Simulation summary

Formula, Space group, Case, Theory, Remark, Result
amorphous indium-gallium oxide (1:5 In:Ga), -, "In atom (neighbours O at 2.08, 2.09, 2.10, 2.31, 2.44 and 2.61 Å; nearest metal Ga at 3.11 Å; 6.82 Å from the defect) at an O vacancy holding one H (charge 0; as H on metal; the missing O was bonded to 3 Ga; nearest metals Ga at 1.6 Å, Ga at 1.9 Å, Ga at 2.3 Å, Ga at 3.4 Å and Ga at 3.6 Å)", r²SCAN, not checked against measurements; a learned potential made the glass; this method's Ga and In couplings were 30 to 70% too small in two measured radicals; the isotropic part lacks core polarization; this form is never the stable one in HSE06, isotropic part of the ¹¹⁵In hyperfine tensor 74.2 MHz; weakest principal hyperfine coupling to the indium-115 nucleus 72.3 MHz; middle eigenvalue of the In-115 hyperfine matrix (ordered by magnitude) 72.7 MHz; strongest principal hyperfine coupling to the indium-115 nucleus 77.5 MHz
wurtzite GaN, P63mc, "Sn on Ga's site next to a vacancy of N, net spin 1 μB at charge +1 and 0 μB at charge 0", HISS + one-dimensional multiphonon theory with HSE06 coupling, "such values missed their lab check badly, and real capture can be far faster", direct MPE electron capture cross section at 300 K (initial charge +1) 1.4e-13 cm²
clean Si(001)-(2×1), -, "reaction SiH3CH3(g) → SiH2CH3* + H* (dissociative adsorption; SiH2CH3 goes to the Si atom and H to the Ga atom) at the two atoms of one dimer (bare Si and bare Ga), 2.36 nm² cell", transition-state theory on HSE06-D3(BJ)//r2SCAN+rVV10, r2SCAN+rVV10 missed its lab check on barriers; a lower path may exist, "log10 of the number of barrier crossings per second per free site from the gas at 1 Torr, 400 °C 1.4; log10 of the number of barrier crossings per second per free site from the gas at 1 Torr, 600 °C 1.7; log10 of the number of barrier crossings per second per free site from the gas at 1 Torr, 800 °C 1.9; log10 of the number of barrier crossings per second per free site from the gas at 1 Torr, 1000 °C 2.1; log10 of the rate constant in s⁻¹ from the adsorbed state at 400 °C 7.1; log10 of the rate constant in s⁻¹ from the adsorbed state at 600 °C 8.3"
non-crystalline In–Ga–Zn oxide with [In]:[Ga]:[Zn] = 3:1:1, -, "O atom (bonded to 3 In; 2.69 Å from the defect) at an O vacancy (charge 0; the missing O was bonded to 2 In, 1 Ga and 1 Zn; nearest metals In at 1.4 Å, Ga at 1.7 Å, Zn at 2.5 Å, In at 2.5 Å and In at 3.7 Å)", HSE06 on r2SCAN geometries, such values missed their lab check; a learned potential made the glass, ¹⁷O quadrupole coupling C_Q (eQV_zz/h) 5.90 MHz
NiSi2, Fm-3m, "free-standing 3.05 nm thick (110) film, 16 atomic layers, 300 K, current along [1-10]", RPBE on rescaled r2SCAN geometries, not checked against measurements, ballistic conductance per unit width G/W 17.7 G₀/nm; area-normalized ballistic conductance 0.442 ×10¹⁵ S/m²; ballistic conductance per area normalized to the bulk value 0.742; conductivity relative to bulk at the same constant relaxation time 0.641
gas-phase reaction Si2H6 + H2O → SiH2(SiH3)(OH) + H2, -, -, transition-state theory on PBE0-D3(BJ), not checked against measurements; the barrier from the reactants' complex may be much higher, log10 of the reaction frequency per molecule (s⁻¹) in 100 Pa of co-reactant at 200 °C -12.4; log10 of the reaction frequency per molecule (s⁻¹) in 100 Pa of co-reactant at 300 °C -9.6; log10 of the reaction frequency per molecule (s⁻¹) in 100 Pa of co-reactant at 400 °C -7.7
polar orthorhombic (Pca21) Hf₀.₅Zr₀.₅O₂ with Ca on 3.12% of the cation sites and compensating vacancies on 1.56% of the O sites, -, "(111) film at 0% biaxial strain, one quasi-random Zr16Hf15CaO63 cell, uniform polarization reversal with oxygen crossing the cation planes, through Pbcm", DFT-LDA, not checked against measurements, ferroelectric switching barrier 153.1 meV per formula unit; E_reversed − E_initial (dopants fixed in place) 0.5 meV per formula unit; spontaneous polarization P_s (half the switched charge along c) 65.8 μC/cm²
B3 aluminum phosphide, -, cobalt interstitial defect (Coᵢ), G₀W₀@r2SCAN + r2SCAN relaxation energies, a lower state may be missing; less sure for a partly filled d or f shell; not converged with the cell's size; not checked against measurements, acceptor level (0/-1) above E_v 2.27 eV
two-atom system of uncharged Si and Cr in free space, -, "lowest electronic state found, the interaction energy over the bare nuclei's repulsion", scalar-relativistic r2SCAN, not checked against measurements, V(r)/[Z₁Z₂e²/(4πε₀r)] at a separation of 0.15 Å 0.355; V(r)/[Z₁Z₂e²/(4πε₀r)] at a separation of 0.2 Å 0.271; V(r)/[Z₁Z₂e²/(4πε₀r)] at a separation of 0.25 Å 0.216; V(r)/[Z₁Z₂e²/(4πε₀r)] at a separation of 0.3 Å 0.174; V(r)/[Z₁Z₂e²/(4πε₀r)] at a separation of 0.35 Å 0.138; V(r)/[Z₁Z₂e²/(4πε₀r)] at a separation of 0.4 Å 0.110
monolayer h-BN, -, "etch step F2(g) → F (near the surface, with no covalent bond to it) + F (on 1 B) (F2 breaking its F-F bond), 1.35 nm² cell", transition-state theory on HSE06-D3(BJ)//r2SCAN+rVV10, not checked against measurements; a spin crossing wasn't calculated, decadic logarithm of the barrier-crossing frequency per vacant site in s⁻¹ from the gas at 1 Torr and 25 °C -4.3; decadic logarithm of the barrier-crossing frequency per vacant site in s⁻¹ from the gas at 1 Torr and 250 °C -1.0; decadic logarithm of the barrier-crossing frequency per vacant site in s⁻¹ from the gas at 1 Torr and 600 °C 0.9
copper (Cu), "Fm3̄m, #225", "interstitial-substitutional O-S pair (S on the Cu site), 108-site supercell", r²SCAN, not checked against measurements, binding energy of the lowest-energy configuration found (positive = attractive) 0.249 eV
β-Si3N4(0001) with 6.0 OH and 6.0 NH per nm², -, "reaction O-H* + Hf(NMe2)4 → O-Hf(NMe2)3* + HNMe2 (Hf(NMe2)4 = tetrakis(dimethylamido)hafnium) at a full inhibitor layer of (dimethylamino)trimethylsilane (bound by SiMe3(NMe2) + H* → SiC3H9* + C2H7N; 2.0 per nm²), 1.50 nm² cell, gas at 10 Pa", transition-state theory on rev-vdW-DF2//r2SCAN+rVV10, "not checked against measurements; from a constrained structure, not a true saddle; the slab has a lower form; with estimated vibrations", Arrhenius activation energy of the reaction from the adsorbed state at 250 °C 1.34 eV; log10 of the forward rate constant from the adsorbed state (s⁻¹) at 250 °C -0.5; log10(k_−1/s⁻¹) for the reverse step at 250 °C 12.1; log10 γ (γ = reaction probability per collision) at 250 °C -16.3
free-standing (010) slab of monoclinic (P21/c) Hf₀.₅Zr₀.₅O₂ with 6 cation layers, -, "Hf and Zr in alternate planes, with 2 HCl taken up on each face per 27 Å² cell", one-shot HSE06 on r2SCAN+rVV10 orbitals and geometries, not checked against measurements, "surface formation energy (mean of both faces, relative to the crystal and free HCl at 0 K) -0.03 J/m²; ΔE vs. bulk m-phase (P21/c) and free HCl at 0 K -8.4 meV per cation; reaction energy per HCl taken up by the bare film (negative if exothermic) -1.149 eV"
InGaZnO4 (R3m) with W on 11.1% of the Zn sites (1.4×10²¹ cm⁻³), -, "crystal with Ga and Zn in separate layers, periodic array of neutral dopants, at the undoped r2SCAN lattice, site symmetry m, no spin-orbit coupling", TASK on r2SCAN geometries, not checked against measurements, "host-core-aligned shift of the valence band maximum (VBM) with doping -0.223 eV; spectral weight retained by the valence band edge 62 %; proportion of the VBM wavefunction residing on W 0.4 %; difference in valence band edge energy between spin channels (minority minus majority) 0.007 eV; energy shift of the bottom of the conduction band on doping, with the cores of the host atoms lined up -0.158 eV; spectral weight retained by the conduction band edge 99 %"
an adlayer of SiH on Si-terminated C49-TiSi2(021) (axes a < c < b), -, 1.36 nm² cell, r2SCAN+rVV10//rev-vdW-DF2, not checked against measurements; the surface itself rearranges, "mean reaction energy per adsorbate for forming the adlayer from SiH₄(g) and H₂(g), at 11.1 nm⁻² -0.31 eV"
HI_ads + O_ads -> OH_ads + I_ads on IrAl(110) (mixed Al/Ir-terminated), -, -, rev-vdW-DF2, this method missed its lab check; the top lies below the separated reactants or products, E_a relative to separately adsorbed reactants -0.05 eV
gas-phase reaction WF6 + SiH3NHSiH3 → W(N(SiH3)2)F5 + HF, -, second reactant: a molecular model of an imide bridge; surface modeled: silicon nitride, transition-state theory with Eckart tunneling on r2SCAN-D4//ωB97X-D3(BJ), not checked against measurements, base-10 logarithm of the limiting high-pressure rate constant k_∞ in cm³ molecule⁻¹ s⁻¹ at 100 °C -30.3; base-10 logarithm of the limiting high-pressure rate constant k_∞ in cm³ molecule⁻¹ s⁻¹ at 200 °C -27.2; base-10 logarithm of the limiting high-pressure rate constant k_∞ in cm³ molecule⁻¹ s⁻¹ at 300 °C -25.1; base-10 logarithm of the limiting high-pressure rate constant k_∞ in cm³ molecule⁻¹ s⁻¹ at 400 °C -23.6
Langmuir–Hinshelwood step cyclo[CCH₂CH₂CHCHCH₂CHCH](a) + O(a) → cyclo[CCCH₂CH₂CHCHCH₂CH](a) + OH(a) over Rh(211), -, -, harmonic transition-state theory on rev-vdW-DF2, this method missed its lab check on barriers, "log10 of the forward rate constant in s⁻¹ at 200 °C, per site at unit coverages 1.7; log10 of the forward rate constant in s⁻¹ at 300 °C, per site at unit coverages 3.7; log10 of the forward rate constant in s⁻¹ at 400 °C, per site at unit coverages 5.1; base-10 logarithm of the per-site reverse rate constant in s⁻¹ at 300 °C and unit coverages 0.8"
bare W(110), -, "surface W atom (bonded to 10 W, and to O and C of the adsorbate; 0.1 Å above the adsorbate-free surface's top heavy atom; one of 3 alike) beside reacted tricarbonyl(1,3-cyclohexadiene)ruthenium (split into C8H8O2Ru (on W) and CO (on W)), coverage 0.88 per nm²", r2SCAN ΔSCF on r2SCAN+rVV10 geometries, "its lab check passed, but had no case like this; other products may be lower", BE(W 4f7/2) relative to the Fermi edge with single-line experimental calibration 31.62 eV; binding energy offset of the tungsten 4f7/2 photoemission peak from the substrate's own peak 0.23 eV; initial-state W 4f7/2 chemical shift referenced to the substrate signal 0.34 eV; final-state contribution to the W 4f7/2 core-level shift relative to the substrate peak -0.11 eV
the transition state of the gas-phase reaction Al(CH3)3 + Si(OOH)(OSiH3)3 → Al(OOSi(OSiH3)3)(CH3)2 + CH4, -, singlet path; second reactant: a molecular model of a hydroperoxide; surface modeled: silica, ωB97X-D3(BJ), "another of the model's groups binds in the highest saddle, which may lie too low", imaginary frequency ν‡ (absolute value) 1144 cm-1; length of the additional Al-O bond between the two reactants 1.90 Å; Mayer bond index of the additional Al–O bond joining the two reactants 0.57; Hirshfeld charge of the first reactant fragment 0.07 e
gas-phase reaction SnMe3(OSiMe3) → SnMe3 + OSiMe3, -, -, PBE0-D3(BJ), -, "d(Sn-O) to the leaving ligand in the reactant 1.976 Å; total Wiberg-Mayer bond index to the leaving ligand 0.68; relaxed force constant of the cleaved bond, before cleavage 299 N/m; q_Bader(leaving ligand) in the reactant -0.70 e; D_e to unrelaxed fragments 429 kJ/mol"
electron-impact fragmentation of LaOF gas into the cation LaF⁺ and the atomic anion O⁻, -, -, r2SCAN-D4//ωB97X-D3(BJ), not checked against measurements, thermochemical threshold at 0 K 11.44 eV
alpha-AlF₃(112̄0), -, "ligand transfer F* + HCl → Cl* + HF, which hands Cl to a top Al atom (originally bonded to 5 F), 1.39 nm² cell", ωB97M-V//r2SCAN+rVV10, not checked against measurements, "adsorption energy before reaction (negative if bound) -0.73 eV; ΔE (separated reactants → separated products) 0.24 eV; reaction energy before product desorption, relative to the separated reactants -0.95 eV; energy to desorb the gaseous product 1.19 eV"
"B in an interstitial site at the commensurate MoSi₂(110)/TiN(111) interface, MoSi₂ in its tetragonal form and TiN with Ti termination", -, "one solute atom per 0.71 nm², matched at 4:9 surface cells, rotated by 0.1°, TiN strained by 0.9% and 0.6%", RPBE, "the same calculation in r2SCAN missed its lab check; an idealized interface, with no sites tried inside the TiN; the conductor would break within itself first", "effect of solute on work of separation, per solute atom, Rice-Wang (positive = cohesion-enhancing, negative = embrittling), TiN-side fracture surface carrying the solute 0.19 eV"
gas-phase reaction [Zr(nPr)4]2 → 2 Zr(nPr)4, -, -, a collision-limit estimate on ωB97M(2)//PBE0-D3(BJ), not checked against measurements, log10 of the upper-bound first-order rate constant (s⁻¹) in the high-pressure limit at 200 °C 12.8
"formation of solid WSi₂ from WO₂Cl₂(g) and 5 SiH₄(g) with release of SiCl₂(g), 2 SiO(g) and 10 H₂(g)", -, -, optB88-vdW//rev-vdW-DF2, "this method missed its lab check, putting depositions too far uphill", ΔE_elec of reaction 2.42 eV; Gibbs free energy of reaction at 200 °C and 1 bar partial pressure of each gas -1.83 eV; Gibbs free energy of reaction at 300 °C and 1 bar partial pressure of each gas -2.64 eV; Gibbs free energy of reaction at 400 °C and 1 bar partial pressure of each gas -3.46 eV
"TiN(111) ending in a complete oxygen layer at the would-be nitrogen sites, with every third O atom bonded to H", -, "reaction O-H* + MoOF4 → O-MoOF3* + HF, 0.93 nm² cell", optB88-vdW//r2SCAN+rVV10, not checked against measurements, "reaction energy to the adsorbed products, relative to the separated reactants -1.16 eV; reaction energy between isolated reactants and isolated products -0.63 eV; ΔE_des (gaseous product) 0.53 eV"
Sc/Sb-substituted TiO₂ with the α-PbO₂ crystal structure (2 Ti-site Sc and 2 Ti-site Sb per 8 f.u.), -, "lowest arrangement found, stress-free", GGA-PBEsol, the same calculation in r2SCAN+rVV10 missed its lab check; the α-PbO2-type cell is partly reconstructed; these methods wrongly put other TiO2 phases below rutile; the α-PbO2-type cell's phonons weren't tested, total energy referenced to the rutile polymorph -45.2 meV per formula unit
H₃O⁺-mediated Si–N hydrolysis in the SiN_x cluster model Si(NH₂)₃-NHSiF₃ in aqueous acid, -, "3 further explicit waters, etchant at 1 mol/L, associative path", ωB97M-V/SMD//B3LYP-D4, this method missed its lab check, "electronic energy change on forming the reactant complex from the isolated reactants -79.2 kJ/mol; electronic energy of the first intermediate (adduct) relative to the separated reactants -101.4 kJ/mol; E_el(TS2, 3 H transfers) − E_el(separated reactants) -77.0 kJ/mol; E_el(INT2, adduct) − E_el(separated reactants) -152.4 kJ/mol; relative electronic energy of TS3 (Si–O bond forming, separated reactants = 0) -106.5 kJ/mol; electronic energy ΔE of the third reaction intermediate (adduct) measured from the separated reactants -128.9 kJ/mol"
dissociation step *Mo(CO)₂ → *Mo(CO) + *CO on N/Mo(321) with 10.8 N atoms per nm² already on the surface, -, 1.11 nm² cell, harmonic transition-state theory on RPBE//rev-vdW-DF2, "the surface itself rearranges; the layer rearranges into a higher form than its reference, and a lower one may exist; the layer has a lower arrangement that the search missed; the search may have missed a lower arrangement of the layer; only an estimate, as no saddle converged", "200 °C forward rate constant, log10(k/s⁻¹) 1.6; 300 °C forward rate constant, log10(k/s⁻¹) 3.5; 400 °C forward rate constant, log10(k/s⁻¹) 4.8"
amorphous In-Ga-Zn oxide (In:Ga:Zn = 1:1:2), -, "O atom (bonded to 3 In at 2.07 to 2.13 Å), defect-free, quenched sample 2", r²SCAN, such values missed their lab check; a learned potential made the glass, ¹⁷O quadrupole coupling C_Q (eQV_zz/h) 2.70 MHz; quadrupolar asymmetry 0.33
CoSi2, Fm-3m, "free-standing 3.01 nm thick (110) film, 16 atomic layers, 300 K, current along [001]", PBEsol on rescaled r2SCAN geometries, not checked against measurements, ballistic conductance per unit width G/W 22.1 G₀/nm; area-normalized ballistic conductance 0.569 ×10¹⁵ S/m²; ballistic conductance per area normalized to the bulk value 0.706; conductivity relative to bulk at the same constant relaxation time 0.483